Simulation summary

the gas-phase protolysis Ru(MeCp)2 + HI → Ru(MeCp)I + MeCpH (MeCpH: 1-methylcyclopentadiene) was studied in transition-state theory with Eckart tunneling on ωB97M-V//ωB97X-D3(BJ) (remark: this method missed its lab check on rates), where its log10 of the reaction probability per collision (100 °C, high-pressure limit) equals -20.4, its log10 of the reaction probability per collision (200 °C, high-pressure limit) equals -16.2, its log10 of the reaction probability per collision (300 °C, high-pressure limit) equals -14.0 and its log10 of the reaction probability per collision (400 °C, high-pressure limit) equals -12.5.